Simulation summary

According to r²SCAN+rVV10, a shorted capacitor of monoclinic (P21/c) Hf0.5Zr0.5O2 (001) between Ni(001) electrodes (8 cation planes thick, ordered alloy, clamped to the polar phase's lattice, twofold axis a along the polar phase's long axis, fcc Ni strained to fit the film, abrupt single-domain model, at the wider of its two interfaces) (remark: not checked against measurements) has a number of contacts per unit area between film O and electrode Ni atoms of 11.4 per nm², a closest O(film)···Ni(electrode) contact of 1.93 Å, an average O(film)–Ni(electrode) bond length of 1.97 Å, a number of contacts per unit area between film Hf and electrode Ni atoms of 17.0 per nm², a closest Hf(film)···Ni(electrode) contact of 2.60 Å and an average Hf(film)–Ni(electrode) bond length of 3.16 Å.